Simulation summary

Task: estimate the HISS + transition-state theory with r2SCAN prefactors result for an interstitial O2 molecule in amorphous In-Ga-Zn oxide (In:Ga:Zn = 1:3:2) (mean over sites beside voids) (remark: a learned potential made the glass; not checked against measurements; it may sooner change its charge at most sites; a lower hop is often missed; one hop doesn't show how mobile it is).
Answer: log10 k for the minimum-barrier hop of O2 to a new site (k in s⁻¹), q = 0, at 100 °C -13.7, log10 k for the minimum-barrier hop of O2 to a new site (k in s⁻¹), q = 0, at 250 °C -6.3 and log10 k for the minimum-barrier hop of O2 to a new site (k in s⁻¹), q = 0, at 400 °C -2.1